Simulation summary

Q: What does r2SCAN+rVV10 give for the 193Ir Mössbauer spectrum of IrBr2Cl2 (P2/m)?
A: The isomer shift (IS) at the Ir site relative to Ir metal is -1.14 mm/s.

Task: estimate the r²SCAN result for the 193Ir Mössbauer spectrum of Al₃IrLa₃Si₂ (No. 189).
Answer: isomer shift (IS) at the Ir site relative to Ir metal 0.72 mm/s